Calculated properties

* FTeY (P4/nmm, no. 129), (100) surface plane, 12.2 Å film: LAK electron affinity 3.47 eV
* La2LuO6Y (P3m1, no. 156), (11-20) surface plane, 3.8 Å film: PBEsol electron affinity 1.55 eV
* 3R-molybdenum disulfide (R3m, no. 160), atomically thin sheet, 2 layers: LDA (remark: doubtful) electron affinity 4.37 eV; vs observed: MoS2 (P63/mmc): electron affinity = 4 eV
* Br7ClMg2Zn2, atomically thin sheet: HSE03 electron affinity 3.05 eV